Calculated properties

Task: estimate the harmonic transition-state theory on rev-vdW-DF2 result for the reaction Rh(cyclo[CCH2CH2CHCHCH2CH2CH])(Cp)* → Rh(Cp)* + cyclo[CCH2CH2CHCHCH2CH2CH]* on Rh(100) (remark: this method missed its lab check on barriers; the barrier may be too low, as DFT didn't follow the whole path; the barrier may be far too high, as the path may not begin at the reactant's lowest pose).
Answer: log10(k_rev/s⁻¹) at 300 °C, per site at unit coverages 4.6